DFT results

DFT-r2SCAN run on Be2AlF7 [R-3], temperature: 300, grain: 20 finished: lattice thermal conductivity in its best direction at 300 K by the Boltzmann equation in r2SCAN = 6.19 W/(m K), mean lattice thermal conductivity with one isotope of each element at 300 K by the Boltzmann equation in r2SCAN = 5.51 W/(m K), share of the heat-carrying phonons' scattering that is by four-phonon collisions at 300 K by the Boltzmann equation in r2SCAN = 15.4 %, free path beyond which half of the heat is carried at 300 K by the Boltzmann equation in r2SCAN = 5.3 nm, lattice thermal conductivity along a at 300 K by the Boltzmann equation in r2SCAN = 6.19 W/(m K), lattice thermal conductivity along b at 300 K by the Boltzmann equation in r2SCAN = 6.19 W/(m K)
r2SCAN+rVV10 run on Mg3BeSe4 [I-42m], temperature: 300 finished: lattice thermal conductivity in its best direction at 300 K by the Boltzmann equation in r2SCAN = 18.55 W/(m K), mean lattice thermal conductivity with one isotope of each element at 300 K by the Boltzmann equation in r2SCAN = 19.43 W/(m K), share of the heat-carrying phonons' scattering that is by four-phonon collisions at 300 K by the Boltzmann equation in r2SCAN = 12.1 %, free path beyond which half of the heat is carried at 300 K by the Boltzmann equation in r2SCAN = 144.7 nm, lattice thermal conductivity along a at 300 K by the Boltzmann equation in r2SCAN = 18.55 W/(m K), lattice thermal conductivity along b at 300 K by the Boltzmann equation in r2SCAN = 18.55 W/(m K)